1. HfTi₆N₇ (I4/mmm), +2% biaxial (001) strain at constant perpendicular cell length: GFN1-xTB (tight binding) energy relative to the unstrained cell 13.17 meV/atom, mean in-plane stress, positive in tension 9.592 GPa
2. MnFe₂Ni₃ (C2/m), (100) plane strained biaxially by -1.5%: MEAM (force field) energy relative to the unstrained cell 4.113 meV/atom, mean in-plane stress, positive in tension -3.814 GPa
3. HfTi₂V₂N₅ (Immm), sheared by +1.5% between the [100] and [001] axes: SevenNet-l3i5 (machine-learned potential) energy relative to the unstrained cell 0.923 meV/atom, shear stress 1.998 GPa
4. ZrCuPb2 (P4/nmm), +3.6% biaxial strain in the (001) plane: EAM (force field) (remark: doubtful: it relaxed to a cell whose proportions differ from the given one's by over 8%) energy relative to the unstrained cell 12.52 meV/atom, mean in-plane stress, positive in tension 2.167 GPa
5. RhCo (R3̄m), (112̄0) plane strained biaxially by -3%: MACE-MPA-0 (machine-learned potential) energy relative to the unstrained cell 34.61 meV/atom, mean in-plane stress, positive in tension -14.79 GPa
6. ordered Ge₀.₉Si₀.₁ (R3m), -3.6% biaxial (0001) strain at constant perpendicular cell length: GFN1-xTB (tight binding) energy relative to the unstrained cell 36.54 meV/atom, mean in-plane stress, positive in tension -7.241 GPa
7. ordered Sn₀.₂Ge₀.₄Si₀.₄ (Cm), (100) plane strained biaxially by -3%: GFN1-xTB (tight binding) energy relative to the unstrained cell 17.51 meV/atom, mean in-plane stress, positive in tension -3.316 GPa
8. MgCdZnS₃ (P3m1), (0001) plane strained biaxially by +2.4%: PET-OMat-S+D3(BJ) (machine-learned potential) energy relative to the unstrained cell 8.505 meV/atom, mean in-plane stress, positive in tension 2.487 GPa
9. Ge13Si3 (Cm), -1.5% uniaxial strain along [010]: GFN1-xTB (tight binding) energy relative to the unstrained cell 1.711 meV/atom, uniaxial stress, positive in tension -1.540 GPa
10. GaAlNP (P3m1), -2% biaxial strain in the (10-10) plane: r²SCAN+rVV10 energy relative to the unstrained cell 9.278 meV/atom, mean in-plane stress, positive in tension -5.016 GPa
11. TiSi₂O₆ (C222), sheared by +3% between the [001] and [100] axes: DFT-PBE energy relative to the unstrained cell 0.871 meV/atom, shear stress 0.637 GPa
12. tetragonal lead titanium oxide (P4mm), +3% strain applied along the [100] axis: PET-OMAD-S (machine-learned potential) (remark: doubtful: the cells may differ in a second way, such as a distortion that only some of them made, so their differences needn't come from the stated change) energy relative to the unstrained cell 3.456 meV/atom, uniaxial stress, positive in tension 0.666 GPa